crystal	symmetry	case	functional	result
In2W3O12	Pbcn	+3% biaxial strain in the (001) plane, other dimensions held	GGA-PBEsol	lowest zone-center optical phonon frequency (negative if imaginary) 40.12 cm-1
orthorhombic ordered Sn0.25Ge0.75Te	Pmmm, No. 47	-	GGA-PBEsol	lowest zone-center optical phonon frequency (negative if imaginary) -73.58 cm-1
tetragonal SrAuSeF	P4/nmm, No. 129	-	GGA-PBEsol	lowest zone-center optical phonon frequency (negative if imaginary) -76.53 cm-1
Fe2Ni9Ge	P4/mmm	-	MACE-MPA-0 (machine-learned potential)	lowest zone-center optical phonon frequency (negative if imaginary) 102.9 cm-1
hexagonal Ti3Co2Al3	P-62m, No. 189	-	PET-OMat-S (machine-learned potential)	lowest zone-center optical phonon frequency (negative if imaginary) 153.6 cm-1
tetragonal InPt5Pd2	I4/mmm, No. 139	-	MACE-MPA-0 (machine-learned potential)	lowest zone-center optical phonon frequency (negative if imaginary) 69.26 cm-1
tetragonal AuGaS2	I-42d, No. 122	-	GGA-PBEsol	lowest zone-center optical phonon frequency (negative if imaginary) -33.76 cm-1
trigonal UBi2O6	P-3m1, No. 164	(0001) in-plane biaxial strain of +3%	r2SCAN+D4	lowest zone-center optical phonon frequency (negative if imaginary) 59.09 cm-1; average electronic part of the relative permittivity 7.024; static refractive index n(0) averaged over directions 2.650; extraordinary minus ordinary refractive index -0.080
orthorhombic Ta5VCoSb	Pmm2, No. 25	-	GGA-PBEsol	lowest zone-center optical phonon frequency (negative if imaginary) 61.19 cm-1
W8Al	Immm	-	SevenNet-0 (machine-learned potential)	lowest zone-center optical phonon frequency (negative if imaginary) 55.71 cm-1
B4N2PAs	Cm	-	GGA-PBEsol	lowest zone-center optical phonon frequency (negative if imaginary) 162.5 cm-1
tetragonal TiZrCN	P4/mmm, No. 123	-	r²SCAN	lowest zone-center optical phonon frequency (negative if imaginary) 245.1 cm-1